Calculated properties

r2SCAN run on eta-Ti3N2 (space group R-3m) finished: states at the Fermi level per eV per atom of its element (Ti 3d) = 0.50, states at the Fermi level per eV per atom of its element (N 2p) = 0.070
r2SCAN run on MgScSe2 (space group R-3m) finished: states at the Fermi level per eV per atom of its element (Sc 3d) = 1.70, states at the Fermi level per eV per atom of its element (Se 4p) = 0.051
r2SCAN run on HfNi5P (space group #123) finished: states at the Fermi level per eV per atom of its element (Hf 5d) = 0.34, states at the Fermi level per eV per atom of its element (Ni 3d) = 0.47, states at the Fermi level per eV per atom of its element (P 3p) = 0.40
r2SCAN run on CoGa2Hf3Zr3 (space group #189) finished: states at the Fermi level per eV per atom of its element (Hf 5d) = 0.98, states at the Fermi level per eV per atom of its element (Zr 4d) = 1.33, states at the Fermi level per eV per atom of its element (Co 3d) = 0.64, states at the Fermi level per eV per atom of its element (Ga 4s) = 0.022, states at the Fermi level per eV per atom of its element (Ga 4p) = 0.34
r2SCAN run on Eu3Ge5Mg5 (space group #62) finished: states at the Fermi level per eV per atom of its element (Eu 5d) = 0.25, states at the Fermi level per eV per atom of its element (Eu 4f) = 0.16, states at the Fermi level per eV per atom of its element (Ge 4s) = 0.018, states at the Fermi level per eV per atom of its element (Ge 4p) = 0.11
r2SCAN run on Mo2SnTi (space group #40) finished: states at the Fermi level per eV per atom of its element (Ti 3d) = 0.54, states at the Fermi level per eV per atom of its element (Mo 4d) = 0.41, states at the Fermi level per eV per atom of its element (Sn 5s) = 0.013, states at the Fermi level per eV per atom of its element (Sn 5p) = 0.10
r2SCAN run on B2Ni8PtSi4 (space group #121) finished: states at the Fermi level per eV per atom of its element (Ni 3d) = 0.39, states at the Fermi level per eV per atom of its element (Pt 5d) = 0.18, states at the Fermi level per eV per atom of its element (Si 3p) = 0.23, states at the Fermi level per eV per atom of its element (B 2p) = 0.17
r2SCAN run on La5RuSi2 (space group #55) finished: states at the Fermi level per eV per atom of its element (La 5d) = 0.96, states at the Fermi level per eV per atom of its element (La 4f) = 0.091, states at the Fermi level per eV per atom of its element (Ru 4d) = 0.28, states at the Fermi level per eV per atom of its element (Si 3p) = 0.21
r2SCAN run on MnRu5Sc4 (space group #123) finished: states at the Fermi level per eV per atom of its element (Sc 3d) = 0.34, states at the Fermi level per eV per atom of its element (Mn 3d) = 0.35, states at the Fermi level per eV per atom of its element (Ru 4d) = 0.60
r2SCAN run on FeNiGe (space group P63/mmc) finished: states at the Fermi level per eV per atom of its element (Fe 3d) = 0.74, states at the Fermi level per eV per atom of its element (Ni 3d) = 0.40, states at the Fermi level per eV per atom of its element (Ge 4s) = 0.017, states at the Fermi level per eV per atom of its element (Ge 4p) = 0.16
r2SCAN run on AgAuIn2Pd2Zr2 (space group #115) finished: states at the Fermi level per eV per atom of its element (Zr 4d) = 0.84, states at the Fermi level per eV per atom of its element (Pd 4d) = 0.19, states at the Fermi level per eV per atom of its element (Ag 4d) = 0.063, states at the Fermi level per eV per atom of its element (Au 5d) = 0.13, states at the Fermi level per eV per atom of its element (In 5s) = 0.019, states at the Fermi level per eV per atom of its element (In 5p) = 0.28
r2SCAN run on tetragonal tungsten monoboride finished: states at the Fermi level per eV per atom of its element (W 5d) = 0.47, states at the Fermi level per eV per atom of its element (B 2p) = 0.070